Computed values

Q: What does r²SCAN+U give for Li3Mn2Cl8 (space group C2/m)?
A: The magnetic moment on the manganese atom is 4.15 μB.

Task: estimate the r²SCAN with spin–orbit coupling result for NbS2Br2 (space group P-1).
Answer: valence-band spin splitting 0.00 meV, k-linear spin-splitting coefficient of the valence band 0.00 eV Å, conduction-band spin splitting 0.00 meV and conduction-band spin-splitting coefficient α 0.00 eV Å

Q: What does r²SCAN+rVV10 give for C22H15Cl2O6P (space group P1)?
A: The electron effective mass at 6° from [011] is 10 m0 and the electron effective mass at 5° from [110] is 16 m0.

Q: What does r2SCAN give for Zr5PdZn4 (space group P4/mmm)?
A: The imaginary part of the interband dielectric function at 3 eV is 13 and the imaginary part of the interband dielectric function at 5 eV is 7.9.

Task: estimate the r2SCAN result for the 119Sn Mössbauer spectrum of YPdSn (space group P-62m).
Answer: mean IS (vs. CaSnO3 or SnO2) 1.75 mm/s

Task: estimate the r2SCAN result for PdPt2Ag (space group R-3m).
Answer: average interband ε₂ between 800 and 2500 nm 50

Task: estimate the r2SCAN result for Sr2TaIr4Ge3 (space group P-4m2).
Answer: DOS at the Fermi level 0.54 per eV per atom

Q: What does HSE06 give for MnSn2Te3 (space group Pnma)?
A: The calculated band gap is 0.9 eV.

Q: What does r2SCAN give for TlCaP3O9 (space group P-6c2)?
A: The splitting of the top two valence bands is 0.30 eV.

Q: What does r²SCAN+rVV10 give for TlUBr6 (space group Cc)?
A: The n(Br 4p) per atom summed over filled states is 5.2 and the occupied Br 4p band center relative to the valence band maximum is -1.71 eV.

Task: estimate the r2SCAN result for ZrNiGa2 (space group Cmcm).
Answer: shortest Ni–Ga bond length 2.43 Å and shortest Zr–Ni bond length 2.71 Å

Q: What does r2SCAN give for La2CuPN (space group P21/m)?
A: The avg. Bader vol. (La) is 21.9 Å^3, the avg. Bader vol. (Cu) is 14.6 Å^3, the avg. Bader vol. (P) is 27.2 Å^3 and the avg. Bader vol. (N) is 14.7 Å^3.

Q: What does r2SCAN give for Sc4Rh7Ge6 (space group Im-3m)?
A: The imaginary part of the interband dielectric function at 3 eV is 16 and the imaginary part of the interband dielectric function at 5 eV is 8.1.

Q: What does r2SCAN give for SrNi3Ir2 (space group Cmcm)?
A: The magnetic moment on the iridium atom is 0.27 μB.

Task: estimate the r2SCAN result for BaSrAl4O8 (space group P-31m).
Answer: energy above the convex hull 10 meV/atom, E_coh per atom 6.25 eV/atom and volumetric mass density 4.03 g cm⁻³

Task: estimate the r²SCAN+rVV10 result for Dy4Sb3 (space group I-43d).
Answer: bare Drude plasma energy 2.38 eV, lowest volume plasmon energy Ep 15.46 eV, absorptance averaged over the solar spectrum in the opaque limit 54 %, VLT (10 nm film) 43 % and average interband ε₂ between 800 and 2500 nm 21

Q: What does r2SCAN give for Ca2AuZnSn2 (space group P-6m2)?
A: The EFG Vzz (Ca) is 0.50 ×10²¹ V/m², the EFG asymmetry parameter η at the Ca site is 0.00, the magnitude of CQ(Ca) is 0.497 MHz, the Ca NQR frequency ν_NQR (highest line) is 0.106 MHz, the EFG Vzz (Zn) is 7.22 ×10²¹ V/m² and the EFG asymmetry parameter η at the Zn site is 0.00.

Q: What does r²SCAN+U give for PbNi3(P2O7)2 (space group P21/c)?
A: The avg. Bader vol. (Pb) is 21.0 Å^3, the avg. Bader vol. (Ni) is 9.1 Å^3, the avg. Bader vol. (P) is 2.8 Å^3 and the avg. Bader vol. (O) is 13.7 Å^3.

Q: What does r2SCAN give for Y3AgAl3Si2 (space group P-62m)?
A: The dip position in the reflection spectrum is 510 nm and the dip reflectivity R_dip is 50 %.

Q: What does r²SCAN+U give for Co6OF11 (space group P1)?
A: The VB effective density of states at 300 K is 1.3e+21 cm^-3, the ΔE to next VB (same spin) is 0.04 eV and the magnitude of the VBM offset between spin channels is 0.08 eV.

Q: What does r²SCAN+rVV10 give for C5H5AuClNO (space group P-1)?
A: The shortest H–Cl bond length is 2.18 Å.

Q: What does r2SCAN give for Ba2PdPt2 (space group Immm)?
A: The atomic volume is 25 Å3/atom.

Task: estimate the r²SCAN+rVV10 result for CsAuI2 (space group C2/m).
Answer: average electron effective mass 0.62 m0

Q: What does r²SCAN+U give for CoAlW2O8 (space group P-1)?
A: The atomic volume is 10 Å3/atom.

Task: estimate the r2SCAN result for Y6RhP2S3 (space group C2/m).
Answer: elastic modulus c44 78.4 GPa, elastic modulus c55 45.3 GPa, elastic modulus c66 45.9 GPa, elastic modulus c15 15.4 GPa, elastic modulus c25 -7.6 GPa and elastic modulus c35 -2.0 GPa

Q: What does r²SCAN+U give for CrV2O7 (space group Pa-3)?
A: The n(Cr 3d) per atom summed over filled states is 3.8, the occupied Cr 3d band center relative to the valence band maximum is -3.34 eV, the n(V 3d) per atom summed over filled states is 2.9, the occupied V 3d band center relative to the valence band maximum is -3.81 eV, the n(O 2p) per atom summed over filled states is 4.8 and the occupied O 2p band center relative to the valence band maximum is -2.88 eV.

Q: What does r2SCAN give for ZrSnGe (space group Cmcm)?
A: The unscreened plasma frequency is 2.97 eV, the Fermi velocity vF (rms) is 5.30 ×10⁵ m/s, the product of electrical resistivity ρ and carrier mean free path λ is 31.7 ×10⁻¹⁶ Ω m², the plasma frequency along the direction where it is lowest is 1.65 eV, the highest plasma frequency ωp in any direction is 3.55 eV and the resistivity–mean free path product along the best axis is 23.8 ×10⁻¹⁶ Ω m².

Q: What does r2SCAN give for Mg2RhPt5 (space group Pbam)?
A: The Bader partial charge averaged over Mg sites is 1.66 e, the Bader partial charge averaged over Rh sites is -0.23 e and the Bader partial charge averaged over Pt sites is -0.62 e.

Q: What does r2SCAN give for BaPdGe2 (space group R-3m)?
A: The Ba 5d PDOS at EF (states/eV/Ba atom) is 0.53, the Pd 4d PDOS at EF (states/eV/Pd atom) is 0.11, the Ge 4s PDOS at EF (states/eV/Ge atom) is 0.020 and the Ge 4p PDOS at EF (states/eV/Ge atom) is 0.30.

Q: What does r2SCAN give for CaRh2GaP (space group I4mm)?
A: The average interband ε₂ between 800 and 2500 nm is 21.

Task: estimate the r2SCAN result for MgRh2Ir (space group Imm2).
Answer: calculated band gap 0.0 eV

Q: What does r2SCAN give for Ca2Pt2In3 (space group C2/m)?
A: The ΔEf is -0.8 eV/atom.